When a Mo1 Ta6(001) slab (space group I4/mmm) (film 11.5 angstroms in thickness) is calculated with r2SCAN+SOC (remark: doubtful: it includes the strain energy of another functional's geometry), the surface energy is 2.8 J/m2.

When the (001) surface of SrCuSn2 (space group Cmcm) (9.0 Å film) is calculated with SOGGA (remark: doubtful: it includes the strain energy of another functional's geometry), the surface energy is 0.8 J/m2.

When a Ruddlesden-Popper barium orthostannate(100) slab (space group I4/mmm) (film 10.4 angstroms in thickness) is calculated with MS1, the electron affinity is 1.7 eV.

We ran SOGGA on an Al5 Ni2 Pt2 Rh1(110) slab (space group P4/mmm) (film 6.2 angstroms in thickness) (remark: doubtful: the k-mesh, or the interpolation on it, may be too coarse) and found that its work function is 4.8 eV.

When La substituting for Ca (12-fold site) in B2 Ca3 Ge1 Pd9 (space group P-3) (sublattice concentration 1/9) is calculated with DFT (PBEsol), the density of states within about 0.4 eV of the Fermi level is 0.333 states/eV per atom.

When the (10-10) surface of MgZnSSe (space group P63mc) (6.9 Å film) is calculated with DFT (PBEsol), the electron affinity is 3.8 eV.

We ran PET-MAD-S 1.6+D3(BJ) (machine-learned potential) on ordered Ba0.25Sr0.75S (space group P4/mmm) (remark: without LO-TO splitting) and found that its top optical phonon is 270 cm-1.

We ran PET-OMat-S (machine-learned potential) on Ni substituting for Mg in MgCN2 (space group R-3m) (1 in 16) and found that its substitution energy is 3.8 eV.

When As1 C4 P1 Sb2 Sc8 (space group Imm2) is calculated with PET-OMat-S (machine-learned potential), the shear modulus (Hill average) is 59.37 GPa, the Young's modulus (Hill average) is 149.0 GPa, the highest zone-centre vibration of the computed cell is 571.0 cm⁻¹, the energy of mixing from Sc4C2SbAs and Sc4C2SbP in the P-6m2 structure is 4.681 meV/atom, the Poisson's ratio (Hill average) is 0.255 and the longitudinal speed of sound in a polycrystal is 6.272 km/s.

When Mn substituting for Si in zinc silicate phase II (sublattice concentration 1/4) is calculated with DFT (r2SCAN), the lattice constant a is 7.054 Å, the lattice constant c is 6.486 Å, the mean distance from the doped site to its 4 nearest neighbours is 1.784 Å and the change in volume per atom is 1.435 %.

We ran DFT (PBEsol) on a slab cut parallel to the (11-20) plane of Ge1 Rh1 Ti1 (thickness: approx. 9 Å, indexing: ordered cell) and found that its lattice constant a is 5.351 Å, its lattice constant b is 7.466 Å, its mean distance to the nearest neighbour is 2.528 Å and its height between the outermost atoms is 6.817 Å.

When Au1 Ba1 Ga1 (space group P213) is calculated with DFT (r2SCAN), the energy of formation is -0.7 eV/atom.

When Ag1 Al3 Co3 Ir1 (space group P4mm) is calculated with SevenNet-l3i5 (machine-learned potential), the volume is 14 Å³/atom.

We ran r2SCAN+SOC on P substituting for N (next to 2 Ga, 3 Sc and 1 Y) in Y3Sc2GaN6 (space group Cm) (1 in 18) (remark: doubtful: it includes the strain energy of another functional's geometry) and found that its substitution energy is 0.5 eV.

We ran r2SCAN+D3(BJ) on a neutral vacant Ga site (site 4 of 6) in Ga6 In1 Sb7 (space group Cm) (42-atom simulation cell) (remark: doubtful: the moment doesn't fit the electron count, so bands are partly filled on this k-mesh) and found that its net spin moment of the cell is 0.800 μB and its largest spin moment on one atom is 0.142 μB.

We ran DFT (r2SCAN) on an ordered Sn0.5Ge0.25Si0.25O2(010) slab (space group Imm2) (film 9.7 angstroms in thickness) and found that its electron affinity is 5.9 eV.